DFT results

## LaMgInTe<sub>3</sub> in Cmcm, orthorhombic
r²SCAN+rVV10 results
remark: has imaginary modes
most negative vibrational frequency of the lattice: -16 cm-1
highest phonon frequency ω<sub>max</sub>: 280 cm-1
highest zone-center longitudinal optical phonon frequency: 279 cm-1

## Ag2MgNiF6 in Fm-3m
r²SCAN+U results
remark: has imaginary modes
most negative vibrational frequency of the lattice: -123 cm-1
highest phonon frequency ω<sub>max</sub>: 597 cm-1
highest zone-center longitudinal optical phonon frequency: 582 cm-1

## Ag<sub>2</sub>MgScF<sub>7</sub> in Imm2, orthorhombic
r²SCAN results
remark: has imaginary modes
most negative vibrational frequency of the lattice: -30 cm-1
highest phonon frequency ω<sub>max</sub>: 605 cm-1
highest zone-center longitudinal optical phonon frequency: 605 cm-1

## MoO<sub>2</sub>(HPO<sub>4</sub>)·H<sub>2</sub>O in P2<sub>1</sub>/m, monoclinic
r²SCAN+rVV10 results
remark: has imaginary modes
most negative vibrational frequency of the lattice: -223 cm-1
highest phonon frequency ω<sub>max</sub>: 3752 cm-1
highest zone-center longitudinal optical phonon frequency: 3752 cm-1

## La3Ga5TaO14 in P321
r²SCAN results
remark: has imaginary modes
most negative vibrational frequency of the lattice: -27 cm-1

## BaCuBSe<sub>3</sub> in C2/m, monoclinic
r²SCAN+rVV10 results
remark: has imaginary modes
most negative vibrational frequency of the lattice: -19 cm-1
highest phonon frequency ω<sub>max</sub>: 775 cm-1
highest zone-center longitudinal optical phonon frequency: 775 cm-1

## Pr2NCl3 in Ibam
r²SCAN results
remark: has imaginary modes
most negative vibrational frequency of the lattice: -36 cm-1
highest phonon frequency ω<sub>max</sub>: 618 cm-1

## Sr<sub>3</sub>GeO<sub>5</sub> in I4cm, tetragonal
r²SCAN results
remark: has imaginary modes
most negative vibrational frequency of the lattice: -98 cm-1
highest phonon frequency ω<sub>max</sub>: 825 cm-1
highest zone-center longitudinal optical phonon frequency: 825 cm-1

## tantala in Pmma, orthorhombic
r²SCAN results
remark: has imaginary modes
most negative vibrational frequency of the lattice: -122 cm-1
highest phonon frequency ω<sub>max</sub>: 1007 cm-1
highest zone-center longitudinal optical phonon frequency: 963 cm-1

## Ba2ZrTiS6 in R-3m
r²SCAN results
remark: has imaginary modes
most negative vibrational frequency of the lattice: -76 cm-1

## Sr<sub>3</sub>ZrTi<sub>2</sub>O<sub>9</sub> in P-3m1, trigonal
r²SCAN results
remark: has imaginary modes
most negative vibrational frequency of the lattice: -120 cm-1
highest phonon frequency ω<sub>max</sub>: 857 cm-1

## SrAsSe<sub>2</sub>F in P4/nmm, tetragonal
r²SCAN+rVV10 results
remark: has imaginary modes
most negative vibrational frequency of the lattice: -201 cm-1
highest phonon frequency ω<sub>max</sub>: 401 cm-1
highest zone-center longitudinal optical phonon frequency: 400 cm-1

## Ca<sub>2</sub>MgSbN in P4/mmm, tetragonal
r²SCAN results
remark: has imaginary modes
most negative vibrational frequency of the lattice: -37 cm-1

## La<sub>2</sub>Mn<sub>3</sub>Sb<sub>3</sub>O<sub>14</sub> in C2/m, monoclinic
r²SCAN+U results
remark: has imaginary modes
most negative vibrational frequency of the lattice: -92 cm-1
highest phonon frequency ω<sub>max</sub>: 790 cm-1

## cubic double perovskite Ba<sub>2</sub>BiTaO<sub>6</sub>
r²SCAN results
remark: has imaginary modes
most negative vibrational frequency of the lattice: -127 cm-1
highest phonon frequency ω<sub>max</sub>: 809 cm-1

## BaV(AsO<sub>4</sub>)<sub>2</sub> in C2/m, monoclinic
r²SCAN+U results
remark: has imaginary modes
most negative vibrational frequency of the lattice: -15 cm-1
highest phonon frequency ω<sub>max</sub>: 937 cm-1

## CaVO<sub>3</sub> in C2/c, monoclinic
r²SCAN+U results
remark: has imaginary modes
most negative vibrational frequency of the lattice: -71 cm-1

## CsZn2HP2O8 in Cmce
r²SCAN results
remark: has imaginary modes
most negative vibrational frequency of the lattice: -471 cm-1
highest phonon frequency ω<sub>max</sub>: 1492 cm-1
highest zone-center longitudinal optical phonon frequency: 1492 cm-1

## molybdenum ditelluride in P-6m2, hexagonal
r²SCAN+rVV10 results
remark: has imaginary modes
most negative vibrational frequency of the lattice: -14 cm-1
highest phonon frequency ω<sub>max</sub>: 294 cm-1
highest zone-center longitudinal optical phonon frequency: 294 cm-1

## Sc2GaF9 in P-3m1
r²SCAN results
remark: has imaginary modes
most negative vibrational frequency of the lattice: -36 cm-1
highest phonon frequency ω<sub>max</sub>: 689 cm-1
highest zone-center longitudinal optical phonon frequency: 686 cm-1

## cubic sodium tetraselenophosphate
r²SCAN results
remark: has imaginary modes
most negative vibrational frequency of the lattice: -34 cm-1
highest phonon frequency ω<sub>max</sub>: 442 cm-1
highest zone-center longitudinal optical phonon frequency: 429 cm-1

## LiEu(SO<sub>4</sub>)<sub>2</sub> in P-4n2, tetragonal
r²SCAN results
remark: has imaginary modes
most negative vibrational frequency of the lattice: -130 cm-1
highest phonon frequency ω<sub>max</sub>: 1214 cm-1

## RbNaLi6Si2O8 in C2/m
r²SCAN results
remark: has imaginary modes
most negative vibrational frequency of the lattice: -32 cm-1
highest phonon frequency ω<sub>max</sub>: 1005 cm-1
highest zone-center longitudinal optical phonon frequency: 1005 cm-1

## Ba<sub>5</sub>Hf<sub>4</sub>S<sub>13</sub> in I4/mmm, tetragonal
r²SCAN+rVV10 results
remark: has imaginary modes
most negative vibrational frequency of the lattice: -88 cm-1
highest phonon frequency ω<sub>max</sub>: 473 cm-1

## ScGaF<sub>6</sub> in Fm-3m, cubic
r²SCAN results
remark: has imaginary modes
most negative vibrational frequency of the lattice: -42 cm-1
highest phonon frequency ω<sub>max</sub>: 694 cm-1
highest zone-center longitudinal optical phonon frequency: 684 cm-1

## Ag<sub>3</sub>Rh(PO<sub>4</sub>)<sub>2</sub> in C2/m, monoclinic
r²SCAN results
remark: has imaginary modes
most negative vibrational frequency of the lattice: -79 cm-1
highest phonon frequency ω<sub>max</sub>: 1120 cm-1
highest zone-center longitudinal optical phonon frequency: 1111 cm-1

## PbZrO3 in R-3c
r²SCAN results
remark: has imaginary modes
most negative vibrational frequency of the lattice: -80 cm-1
highest phonon frequency ω<sub>max</sub>: 781 cm-1

## CaV<sub>3</sub>O<sub>8</sub> in C2/m, monoclinic
r²SCAN+U results
remark: has imaginary modes
most negative vibrational frequency of the lattice: -32 cm-1
highest phonon frequency ω<sub>max</sub>: 1009 cm-1
highest zone-center longitudinal optical phonon frequency: 1007 cm-1

## Ba<sub>4</sub>MnTaO<sub>8</sub> in Cmmm, orthorhombic
r²SCAN+U results
remark: has imaginary modes
most negative vibrational frequency of the lattice: -73 cm-1
highest phonon frequency ω<sub>max</sub>: 765 cm-1

## Y<sub>2</sub>CoF<sub>8</sub> in C2/m, monoclinic
r²SCAN+U results
remark: has imaginary modes
most negative vibrational frequency of the lattice: -54 cm-1
highest phonon frequency ω<sub>max</sub>: 649 cm-1
highest zone-center longitudinal optical phonon frequency: 649 cm-1

## Rb<sub>4</sub>Cd<sub>3</sub>Cl<sub>10</sub> in I4/mmm, tetragonal
r²SCAN+rVV10 results
remark: has imaginary modes
most negative vibrational frequency of the lattice: -41 cm-1
highest phonon frequency ω<sub>max</sub>: 311 cm-1
highest zone-center longitudinal optical phonon frequency: 292 cm-1

## BaV<sub>4</sub>O<sub>8</sub> in C2/m, monoclinic
r²SCAN+U results
remark: has imaginary modes
most negative vibrational frequency of the lattice: -213 cm-1
highest phonon frequency ω<sub>max</sub>: 688 cm-1
highest zone-center longitudinal optical phonon frequency: 685 cm-1